formula & space group & functional & λ$_{dip}$ (reflectance) [nm] & reflectivity at the dip wavelength [%] \\
\hline
tetragonal Sr$_{2}$MgPd$_{4}$Si$_{3}$ & P$\bar{4}$m2, No. 115 & r2SCAN meta-GGA & 390 & 34 \\
rhombohedral Hf$_{2}$CSb & R$\bar{3}$m, No. 166 & r2SCAN meta-GGA & 400 & 36 \\
rhombohedral LaYPS & R3m, No. 160 & r2SCAN meta-GGA & 700 & 3 \\
monoclinic Sc$_{4}$Rh$_{2}$In$_{5}$ & P2/m, No. 10 & r2SCAN meta-GGA & 410 & 47 \\
tetragonal CaZrP & P4/nmm, No. 129 & r2SCAN meta-GGA & 560 & 30 \\
NaAgCl5 & C2/c & r²SCAN+rVV10 & 460 & 7 \\
tetragonal Sc$_{5}$MgCo$_{4}$ & P4/mmm, No. 123 & r2SCAN meta-GGA & 650 & 45 \\
Cu2As & P4/nmm & r2SCAN meta-GGA & 570 & 24 \\
Fe3Sn & I4/mmm & r2SCAN meta-GGA & 510 & 45 \\
hexagonal LaAgPb & P6$_{3}$mc, No. 186 & r2SCAN meta-GGA & 530 & 53 \\
LaAuGaAl2 & Imm2 & r2SCAN meta-GGA & 460 & 53 \\
tetragonal BaRhIn$_{6}$ & P4/mmm, No. 123 & r2SCAN meta-GGA & 720 & 54 \\